HfO$_2$ (polar orthorhombic Pca2₁) doped with Sc on 6.25% of the cation sublattice and charge-balanced by vacancies on 1.56% of O sites, (001)-oriented film at +1% biaxial strain, single Hf$_{30}$Sc$_2$O$_{63}$ special quasirandom structure by r2SCAN+rVV10 (remark: not checked against measurements) => tr(ε^S)/3 (static, relative) 21.7, clamped out-of-plane dielectric constant of the film (static) 22.4, average high-frequency dielectric constant ε$_∞$ 4.69, clamped static relative permittivity along a (long axis) 19.3, static relative permittivity ε$_r$ along the b axis at constant strain 23.6, polar-axis (c) static dielectric constant, strain-clamped 22.4
Ir(cyclo[CCHCHCHCH])(C$_2$H$_4$)$_2$* dissociation to Ir(C$_2$H$_4$)$_2$* + cyclo[CCHCHCHCH]* over the Al/Ir-terminated (110) facet of IrAl by optB88-vdW//rev-vdW-DF2 (remark: this method puts whole depositions too far uphill) => reaction energy at infinite separation of the adsorbed species 0.23 eV
Hf$_{0.5}$Zr$_{0.5}$O$_2$ in the polar orthorhombic Pca2_1 phase, coherent with the (111) plane of the polar phase at +3% biaxial strain, in its own most stable orientation, one SQS supercell (Hf$_{16}$Zr$_{16}$O$_{64}$) by r2SCAN+rVV10 (remark: not checked against measurements) => pseudocubic short-axis length 5.105 Å, intermediate-length cell edge in the pseudocubic setting 5.112 Å, longest pseudocubic axis 5.324 Å
clean RuAl(110), Cl atom (in Cl2Si; bonded to Si; one of 2 alike) of reacted SiHCl3 (split into Cl2Si (on Ru), H (on Ru) and Cl (on Al and Ru)), θ = 1.00 nm⁻² by RPBE ΔSCF on r2SCAN+rVV10 geometries (remark: not checked against measurements; other products may be lower) => chemical shift of the chlorine 2p3/2 binding energy relative to chlorine bonded to silicon in SiHCl$_3$ vapour, corrected by adding the work function of the adsorbate-free surface -3.33 eV
pristine W(110), reaction AlMe2(OiPr) → AlC4H10O* + CH3* (AlMe2(OiPr) = isopropoxodimethylaluminium) at a full inhibitor layer of bis(dimethylamino)dimethylsilane (bound by SiMe2(NMe2)2 → SiC4H12N* + C2H6N*; 1.3 per nm²), A = 1.48 nm², P = 10 Pa by transition-state theory on r2SCAN+rVV10 (remark: not checked against measurements; from a constrained structure, not a true saddle; the top may be a constrained point on the way into the layer; with estimated vibrations) => activation energy for reaction out of the adsorbed state from the Arrhenius equation at 250 °C 0.64 eV, base-10 logarithm of the Arrhenius A factor for reaction from the adsorbed precursor state in s⁻¹ at 250 °C 10.7, log10 k$_{fwd}$ (k$_{fwd}$ in s⁻¹, adsorbed reactant) at 250 °C 4.6, log10 of the rate constant of the reverse reaction in s⁻¹ at 250 °C 0.5, lg(r$_f$ / s⁻¹) per site, reverse reaction excluded, T = 250 °C -3.6
Cl/Si(100)-(2×1) at one Cl per dimer atom, reaction Cl* + PH2(tBu) → PH(tBu)* + HCl (PH2(tBu) = (tert-butyl)phosphine), in-plane cell area 1.18 nm² by optB88-vdW//r2SCAN+rVV10 (remark: not checked against measurements) => ΔE$_r$ for forming the adsorbed products from the non-interacting reactants 0.15 eV, overall reaction energy, separated reactants to separated products 0.41 eV, desorption energy of the gaseous by-product 0.26 eV
single argon atom on a suspended graphene membrane with one carbon atom missing by RPBE-D3(0) on r2SCAN+rVV10 geometries (remark: r2SCAN+rVV10 missed its lab check on the few such cases measured; partly strain, at r2SCAN+rVV10's lattice constant) => permeation TS energy (gas-phase reference) 9.16 eV, translocation barrier measured from the physisorption minimum 9.24 eV
PtAl (space group P213) by PBEsol + non-self-consistent spin-orbit coupling on rescaled r2SCAN geometries (remark: not checked against measurements) => ballistic conductance per cross-sectional area of the bulk crystal for [110] transport at 300 K 0.199 ×10¹⁵ S/m²
InGaZnO$_4$ (amorphous, low density, 5.53 g/cm³), O atom (bonded to 2 In, 1 Ga and 1 Zn; 3.94 Å from the defect) at an O vacancy holding one H (charge -1; as H on metal; the missing O was bonded to 2 In and 1 Zn; nearest metals In at 2.0 Å, In at 2.1 Å, Zn at 2.7 Å, Zn at 3.5 Å and In at 3.6 Å) by HSE06 on r2SCAN geometries (remark: such values missed their lab check; a learned potential made the glass; it may ionize in a larger cell; metals trap two of the electrons, and in HSE06 such forms are almost never as stable as charge +1; the sign means little, as η is near 1) => ¹⁷O quadrupole coupling C_Q (eQV_zz/h) 2.67 MHz
the gas-phase dissociation BH2(CF3) → BH2 + CF3 by r2SCAN-D4//ωB97X-D3(BJ) (remark: not checked against measurements) => bond dissociation energy at 0 K 4.08 eV
CH$_2$CH$_2$I + O → CH$_2$ICH + OH reaction with all species adsorbed on Mo(110) by harmonic transition-state theory on r2SCAN+rVV10//rev-vdW-DF2 (remark: the same calculation in rev-vdW-DF2 missed its lab check on barriers; only an estimate, as no saddle converged; a reactant or product has no intact minimum) => common logarithm of the rate constant of the forward reaction in s⁻¹ per site, at 200 °C and unit coverages 5.9, common logarithm of the rate constant of the forward reaction in s⁻¹ per site, at 300 °C and unit coverages 7.0, common logarithm of the rate constant of the forward reaction in s⁻¹ per site, at 400 °C and unit coverages 7.7
gaseous Si3H8⁻, doublet, anion of: trisilane by ωB97X-D3(BJ) (remark: the ion is at best metastable) => central atom–ligand distance d(Si–H) 1.507 Å, Si-Si distance (center to ligand) 2.437 Å, H-Si-H angle (at the central atom) 104 degrees, H-Si-Si angle (at the central atom) 100 degrees, Si-Si-Si angle (at the central atom) 146 degrees
CuAl$_2$ (space group I4/mcm), W diffusing by the vacancy mechanism, occupying the Al lattice site, associated with a missing Al atom by RPBE on r2SCAN geometries (remark: the same calculation in r2SCAN missed its lab check) => activation energy for diffusion with a frozen-in vacancy concentration 0.88 eV
β-phase Si$_3$N$_4$ (0001) surface with areal densities of 6.0 NH$_2$/nm² and 6.0 NH/nm², band of the symmetric N-H stretch of hydrogen-bonded NH2 bonded to N (one mode per cell) at the reacting site after the step N-MoF5* + N2H4 → N-MoF4(NHNH2)* + HF (earlier: MoF6 binds at N-H and loses F as HF; one surface proton had also moved), 1.5 nm² per periodic cell by r2SCAN+rVV10 (remark: such values missed their lab check in r2SCAN+rVV10; the product may have lower forms) => harmonic frequency ω 3397 cm^-1, harmonic band position after H → D exchange 2451 cm^-1
gaseous CrS2, name: chromium disulfide by PBE0-D3(BJ)//ωB97X-D3(BJ) (remark: not checked against measurements) => vertical ionization energy 8.75 eV, AIE (cation rearranges) 6.56 eV, first VDE of the corresponding monoanion 3.67 eV
reaction Al(Me-amd)(CH3)2* → Al(CH3)2* + Me-amd* on Ru(0001), Me-amd: N,N'-dimethylacetamidinate by rev-vdW-DF2 (remark: this method puts whole depositions too far uphill; a bond is so stretched that an adsorbate may be little more than its pieces) => reaction energy at infinite separation of the adsorbed species 0.17 eV
non-crystalline In–Ga–Zn oxide with [In]:[Ga]:[Zn] = 2:1:1, O atom (of a hydroxyl; neighbours Ga at 2.12 Å (which has 6 O), In at 2.18 Å (6 O), In at 2.33 Å (6 O); H at 0.978 Å; 0.98 Å from the defect) at interstitial H (charge +1; as a hydroxyl; nearest metals In at 2.6 Å, In at 2.8 Å, Ga at 2.8 Å, In at 2.9 Å and Ga at 3.1 Å) by r2SCAN meta-GGA (remark: not checked against measurements; a learned potential made the glass; without the cell's charged background, about 0.2 eV higher per unit of positive charge; with the core hole its sign may differ) => ΔE$_B$(O 1s, initial state) with respect to the pristine-film O average 1.40 eV, defect-induced initial-state shift in the O 1s binding energy of the same atom 1.67 eV
amorphous SiO$_2$ surface bearing 4.1 OH groups per nm², reaction O-H* + Hf(OtBu)4 → O-Hf(OtBu)3* + tBuOH (Hf(OtBu)4 = tetrakis(tert-butoxo)hafnium) at a full inhibitor layer of acetic acid (bound by AcOH + OH* → C2H3O2* + H2O; 3.4 per nm²), in-plane cell area 1.45 nm² by rev-vdW-DF2//r2SCAN+rVV10 (remark: not checked against measurements; an unconfirmed saddle; one patch of a glass that a learned potential made; the slab has a lower form) => apparent barrier (transition state vs. separated reactants) -0.17 eV, E$_a$ from the adsorbed state 0.82 eV
AlCl3 adsorbed on hydroxylated MgO(111), with 13.1 bridging OH per nm², molecularly adsorbed at 1.09 per nm² by ωB97M-V//r2SCAN+rVV10 (remark: not checked against measurements; counts from the monomer, though the vapour can be largely dimers) => adsorption energy (negative if bound) -2.95 eV
HfO2 (space group Pca21), Ti on Hf's site next to a vacancy of Hf, in the lowest form on its migration path by HSE06 hybrid DFT (remark: a rival form or path lies close; not checked against measurements) => lowest diagonal component of the elastic dipole tensor in its principal axes, for charge state -4 and a Fermi level at the valence band edge (positive if it swells the crystal) 5.4 eV, elastic dipole P$_{mid}$ (intermediate eigenvalue, positive for outward expansion of the crystal), charge -4, E$_F$ = VBM 12.2 eV, largest eigenvalue of the defect force-dipole tensor at charge -4, with the Fermi level at the valence band edge (positive when the defect expands the lattice) 17.0 eV
water attack facilitated by NH$_3$(aq) on the SiN_x model cluster Si(NHSiH$_3$)$_2$F-NHSiH$_3$ with rupture of the Si–N bond, associative pathway, 3 additional explicit waters, etchant concentration 1 mol/L by ωB97M-V/C-PCM//B3LYP-D4 (remark: this method missed its lab check) => Gibbs free energy of the product complex relative to the separated reactants at 25 °C 2.0 kJ mol⁻¹
amorphous Ga-Zn-O with Ga:Zn = 1:2, Ga atom (bonded to 4 O at 1.79 to 1.92 Å), sample 2, generated by quenching, no defect introduced by r2SCAN with semicore states (remark: such values missed their lab check; a learned potential made the glass) => ⁷¹Ga quadrupole coupling constant (C_Q) 20.7 MHz
BHCl(a) → BH(a) + Cl(a) on the Rh(211) facet by harmonic transition-state theory on rev-vdW-DF2 (remark: this method missed its lab check on barriers) => log10 of the rate constant of the forward reaction in s⁻¹ at 200 °C 10.1, log10 of the rate constant of the forward reaction in s⁻¹ at 300 °C 10.6, log10 of the rate constant of the forward reaction in s⁻¹ at 400 °C 10.8, log10 of the reverse rate constant in s⁻¹ at 300 °C, per site at unit coverages 3.5
gas-phase reaction In(tBu)Cl2 → InHCl2 + Me2C=CH2 by PBE0-D3(BJ) (remark: not checked against measurements) => ΔH‡_298K for a single step 206.9 kJ mol⁻¹, activation entropy ΔS‡ at T = 298 K and p = 1 bar for a single step -15 J/(mol K)
Mg (space group I4/mmm) by DFT (PBEsol) (remark: not checked against measurements; the lattice has imaginary phonons at 295 K in one or more functionals) => Sharvin conductance per unit area through the (001) plane 0.852 ×10¹⁵ S/m², Sharvin conductance per unit area through the (100) plane 0.886 ×10¹⁵ S/m², Sharvin conductance per unit area through the (110) plane 0.899 ×10¹⁵ S/m², Sharvin conductance per unit area through the (101) plane 0.889 ×10¹⁵ S/m², Sharvin conductance per unit area through the (111) plane 0.902 ×10¹⁵ S/m², ballistic conductance per area, mean over all planes 0.895 ×10¹⁵ S/m²
pristine Cu(111), reaction AlMe3 → AlMe2* + Me* (AlMe3 = trimethylaluminium) at a full inhibitor layer of acetic acid (bound by AcOH → C2H3O2* + ½ H2; 6.7 per nm²), less one molecule per cell,, in-plane cell area 1.48 nm² by r2SCAN+rVV10 (remark: not checked against measurements; the inhibitors move aside, over an unknown barrier) => ΔE$_r$ for forming the adsorbed products from the non-interacting reactants -2.17 eV
SiH$_3$OC(CH$_3$)(CHC(CH$_3$)(O)) adsorbed on Ni/Si-terminated NiSi(111) by rev-vdW-DF2 (remark: a lower, chelated state may have been missed) => smallest bond length between O of the adsorbate and Si of the surface 1.71 Å, smallest bond length between C of the adsorbate and Si of the surface 1.99 Å, longest C–C bond in the adsorbed species 1.53 Å, longest carbon-oxygen bond length in the adsorbate 1.51 Å, O-Si bond length of the adsorbed species 1.71 Å, longest silicon-hydrogen bond length in the adsorbate 1.49 Å
CH$_3$CH(O)CHN(CH$_2$)CH$_2$* → CH$_3$CHCHN(CH$_2$)CH$_2$* + O* on the Si-terminated NiSi$_2$(111) surface by r2SCAN+rVV10//rev-vdW-DF2 (remark: not checked against measurements) => reaction energy at infinite separation of the adsorbed species 0.13 eV
gaseous BiMe3, name: trimethylbismuth by binary-encounter-Bethe (BEB) theory on Hartree-Fock orbitals with an ωB97M-V threshold (remark: not checked against measurements) => Maxwellian electron-impact ionization rate coefficient at T$_e$ = 2 eV 7e-16 m³/s, Maxwellian electron-impact ionization rate coefficient at T$_e$ = 3 eV 4.5e-15 m³/s, Maxwellian electron-impact ionization rate coefficient at T$_e$ = 5 eV 2.4e-14 m³/s, Maxwellian electron-impact ionization rate coefficient at T$_e$ = 10 eV 1.1e-13 m³/s
free-standing (0001) film of 5 cation layers cut from layered hexagonal (P63/mmc) ZnO, indexed with a = 3.4 Å, b = 3.4 Å, c = 4.4 Å, no adsorbates by r2SCAN+rVV10 (remark: this method missed its lab check) => Δd_1,2/d$_{bulk}$ (cation layers counted from the surface, average of both surfaces) -2.2 %, Δd_2,3/d$_{bulk}$ (cation layers counted from the surface, average of both surfaces) 0.3 %
RhSi (space group Pnma), B incorporated on the Si sublattice ($\mathrm{B_{Si}}$) by r2SCAN meta-GGA (remark: not checked against measurements) => formation energy relative to the most stable B site in the extreme Rh-rich limit, where a native defect has zero formation energy 0.00 eV, formation energy relative to the most stable B site in the extreme Si-rich limit, where a native defect has zero formation energy 1.34 eV, formation energy relative to the most stable B site, at the midpoint of the chemical potential range 0.00 eV
halite-type AlN with boron replacing 16.7% of the host cations, cell and ions relaxed to zero stress, single Al$_{40}$B$_8$N$_{48}$ SQS cell by HSE06 on r2SCAN+rVV10 geometries (remark: the same calculation in r2SCAN+rVV10 missed its lab check) => total energy relative to the wurtzite structure 387.6 meV per formula unit